## (100) monoclinic Ti₂IrGe₂ surface (space group C2/m, no. 12), 8.7 Å film
PBEsol results
calculated electronic band gap: 0.00 eV

## tetragonal Pb₄SnS₄Te (space group I4mm, no. 107)
r²SCAN results
cell volume per atom: 28.7 Å3/atom

## hexagonal ordered W₀.₈Mo₀.₂C (space group P6̄m2, no. 187), Ta substituting for W (Ta_W) (site 1 of 2), 1 in 16
HSEsol results
density of states within about 0.4 eV of the Fermi energy: 0.142 states/eV per atom

## tetragonal SnS₂ (stannic sulfide) (space group I4̄2d, no. 122), (110) surface plane, 6.1 Å film
r²SCAN results
conduction band minimum below the vacuum level: 5.33 eV
measured: SnS2 (P-3m1): electron affinity 4.24 eV

## orthorhombic V₄Cr₃Ru (space group Pmmm, no. 47)
PBEsol results
cell volume per atom: 12.2 Å3/atom

## orthorhombic Ag₂GaAlTe₄ (space group Fmm2, no. 42)
PET-OMAD-S (machine-learned potential) results
cell volume per atom: 30.1 Å3/atom

## monoclinic Ga₆PAs₃Sb₂ (space group C2, no. 5), In substituting for Ga (In_Ga) (next to 2 As, 1 P and 1 Sb), 1 in 24
DD-RSH-CAM results
calculated largest spacing between adjacent energy levels near the Fermi level: 0.902 eV
calculated energy gap between occupied and unoccupied states: 0.902 eV

## rhombohedral ZrBrCl (space group R3m, no. 160), 2D sheet, 1 layer
rVV10 results
mh* (harmonic average over directions): 0.465 mₑ

## (0001) hexagonal AcAt₃ surface (space group P6₃/m, no. 176), 4.9 Å film
r²SCAN results
ionization potential: 6.66 eV

## CrAlSe3 (space group Cmc21), sheet, 2 layers
rVV10 results
largest on-site spin moment: 2.940 μB

## rhombohedral BaBi₂O₄ (space group R3̄m, no. 166), 2D sheet, 1 layer
HSE06+D3 results
ionization potential: 5.04 eV

## (010) monoclinic ordered Sn₀.₄Ge₀.₆Te surface (space group Cm, no. 8), 8.5 Å film
HSE06 results
calculated Eg (direct): 0.913 eV

## (010) monoclinic La₂WMoC₃ surface (space group Cm, no. 8), 6.8 Å film
PBEsol results
calculated electronic band gap: 0.00 eV

## tetragonal CaPt₂GeSi (space group P4/nmm, no. 129)
r²SCAN results
formation enthalpy: -0.93 eV per atom

## hexagonal Ti₂PtPdGa₂ (space group P6̄m2, no. 187), Al substituting for Ga (Al_Ga) (next to 3 Pd, 2 Pt and 6 Ti), 1 in 12
PBEsol+DMFT results
maximum dynamically screened moment of a d shell in the paramagnetic state: 0.220 μB
largest instantaneous d-electron local moment: 1.617 μB

## cubic V₂WFe (space group Fm3̄m, no. 225)
HSE12 results
calculated electronic band gap: 0.00 eV

## monoclinic SnGe₅Si₈ (space group Cm, no. 8), neutral Si vacancy (V_Si) (site 5 of 8), 28-atom cell
HSE06 results
calculated energy gap between occupied and unoccupied states: 0.000 eV

## triclinic Pb₃Bi₂S₆ (space group P1̄, no. 2), neutral S vacancy (V_S) (site 7 of 7), 44-atom cell
r²SCAN results
mean radial displacement of the defect's first coordination shell (positive outward): -0.185 Å
maximum atomic displacement in the host lattice: 0.404 Å

## (100) tetragonal CaZn₃Al surface (space group I4mm, no. 107), 4.2 Å film
SOGGA results
remark: doubtful: it includes the strain energy of another functional's geometry
surface energy γ: 1.06 J m-2

## rhombohedral V₂CS₂ (space group R3̄m, no. 166), Se substituting for S (Se_S), 1 in 14
optB88-vdW results
density of states within about 0.4 eV of the Fermi energy: 0.383 states/eV per atom

## orthorhombic ZrIrAs (space group Imm2, no. 44), neutral As self-interstitial (Asᵢ), 24-atom cell
revTPSS results
density of states within about 0.4 eV of the Fermi energy: 0.409 states/eV per atom

## (100) monoclinic W₅Mo₇ surface (space group C2/m, no. 12), 6.7 Å film
r²SCAN+SOC results
remark: doubtful: it includes the strain energy of another functional's geometry
surface energy γ: 3.34 J m-2

## rhombohedral K₃CuC₄N₄ (space group R3c, no. 161), neutral Cu vacancy (V_Cu), 48-atom cell
PBEsol results
mean radial displacement of the defect's first coordination shell (positive outward): 0.576 Å
maximum atomic displacement in the host lattice: 1.060 Å

## hexagonal Hf₃Rh₂NiGa₃ (space group P6̄2m, no. 189)
PET-OMat-S (machine-learned potential) results
bulk modulus B0: 146 GPa